First-principles data

Within r²SCAN+rVV10, the reaction EtOH → OEt* + H* (by O-H scission, opening one of the surface's Si-O bonds; EtOH = ethanol) on amorphous SiO2 film surface with an areal OH density of 4.1/nm² (surface cell area 1.45 nm²) (remark: one patch of a glass that a learned potential made; the slab has a lower form) is found to have a length of the new H-O bond in the product of 0.97 Å and a length of the new O-Si bond in the product of 1.62 Å. The reaction C6H11* + H2O → C6H12O + H* at a full inhibitor layer of 3-hexyne (bound by hexyne + H* → C6H11*; 3.0 per nm²) on hydroxylated monoclinic ZrO2(-111), with 4.5 bridging OH per nm² (1.33 nm² cell) was studied in r²SCAN+rVV10, where its length of the new H-O bond in the product equals 0.96 Å.